{"compound": "Ag7ZnF12", "space_group": "R-3", "system": "(23-52) surface, ending in F (out of Ag3ZnF4) over F, F, Ag2F2, Ag3ZnF3 (out of Ag3ZnF4) and Ag2F2", "method": "r2SCAN", "average surface stress (fxx + fyy)/2 (positive in tension) [N/m]": 0.1}
{"compound": "TmOsB4", "space_group": "Pbam", "system": "(010) surface, ending in 2 B over Tm", "method": "r2SCAN", "work function φ [eV]": 4.47}
{"compound": "VNb₂Se₄", "space_group": "C2/m", "system": "(100) surface, outermost layer half a plane of V, subsurface Se", "method": "r2SCAN", "local magnetic moment of the topmost V atoms [μB]": 2.29}
{"compound": "HgMgSe₂", "space_group": "P3m1", "system": "vacant Mg site, at the chemical potential limit most favorable to the defect", "method": "r²SCAN+rVV10 with HSE06 band edges", "charge-state -2 formation energy (EF at the VB maximum) [eV]": 2.84}
{"compound": "Ga₇InAs₈", "space_group": "F-43m", "system": "Sn atom occupying an In lattice site, at the chemical potential limit most favorable to the defect", "method": "r²SCAN with HSE06 band edges", "remark": "further charges may be stable", "charge-state +1 formation energy (EF at the VB maximum) [eV]": -0.66, "charge-state 0 formation energy (EF at the VB maximum) [eV]": 0.39}
{"compound": "Cd₂SiAs₄", "space_group": "Pnma", "system": "vacant Si site", "method": "r²SCAN with HSE06 band edges", "remark": "further charges may be stable", "no. of unpaired e⁻ (charge +1)": 1, "no. of unpaired e⁻ (charge 0)": 0.00, "no. of unpaired e⁻ (charge -2)": 0.00}
{"compound": "orthorhombic perovskite HfCaS₃", "system": "(010) surface, outermost layer CaS, subsurface S, from the bulk band edges", "method": "r2SCAN", "electron affinity χ [eV]": 3.08}
{"compound": "AlSc₂F₉", "space_group": "P-3m1", "system": "(10-10) surface, outermost layer half a plane of F, subsurface F, from the bulk band edges", "method": "r2SCAN", "electron affinity χ [eV]": 3.50}